{"formula": "one N atom replacing one O atom in amorphous In-Ga-Zn oxide (In:Ga:Zn atomic ratio 2:1:1)", "case": "on a threefold-coordinated O site with In neighbors at 2.02, 2.06 and 2.12 Å in the pristine host", "xc": "DD-PBE0", "remark": "a learned potential made the glass; not checked against measurements, and a related check on crystals missed; one site in one model", "reaction energy Er for occupying the vacant O site from ½N2 (charge state going from 0 to -1, electron chemical potential at the CBM, negative if downhill) [eV]": 1.30, "reaction energy Er for occupying the vacant O site from ½N2 (charge state going from +2 to -1, electron chemical potential at the CBM, negative if downhill) [eV]": 0.08}
{"formula": "one N atom replacing one O atom in amorphous In-Ga-Zn oxide (In:Ga:Zn atomic ratio 1:3:2)", "case": "O site with d(O–Ga) = 1.87 Å and d(O–In) = 2.07, 2.07 Å in the defect-free cell", "xc": "HISS", "remark": "a learned potential made the glass; not checked against measurements, and a related check on crystals missed; one site in one model", "reaction energy Er for occupying the vacant O site from ½N2 (charge state going from 0 to -1, electron chemical potential at the CBM, negative if downhill) [eV]": 0.41, "reaction energy Er for occupying the vacant O site from ½N2 (charge state going from +2 to -1, electron chemical potential at the CBM, negative if downhill) [eV]": -1.91}